DFT results

- BiAlO3 in P21/c: r²SCAN+rVV10, with faces that a learned potential relaxed and DFT didn't energy of formation of a 5 nm nanocrystal based on surface slabs optimised with an ML potential instead of DFT -2.208 eV per atom
- Gd2Mo3O12 in Ia-3d: r²SCAN, with faces that a learned potential relaxed and DFT didn't energy of formation of a 5 nm nanocrystal based on surface slabs optimised with an ML potential instead of DFT -2.544 eV per atom
- orthorhombic Cs2CuNbTe4 in Fddd: r²SCAN+rVV10, with faces that a learned potential relaxed and DFT didn't energy of formation of a 5 nm nanocrystal based on surface slabs optimised with an ML potential instead of DFT -0.736 eV per atom
- hexagonal LiTiSi in P6_3/mmc, face: (0 0 1): r²SCAN, with faces that a learned potential relaxed and DFT didn't energy of formation of a 5 nm nanocrystal based on surface slabs optimised with an ML potential instead of DFT -0.231 eV per atom